First-principles data

We ran LC-ωPBE-D3(BJ)/SMD//B3LYP-D4 with no outer waters on the aqueous conversion of [Y(C3H2O4)2(H2O)5]⁻ (square antiprismatic, singlet, ligand bound by 3 carboxyl O) to [Y(C3H2O4)2(H2O)6]⁻ (dodecahedral, singlet, ligand bound by 2 carboxyl O) (balanced by liquid water; ligand, in any protonation state: malonate) (remark: not checked against measurements) and found that its standard Gibbs free energy change at 25 °C is 23.6 kJ/mol.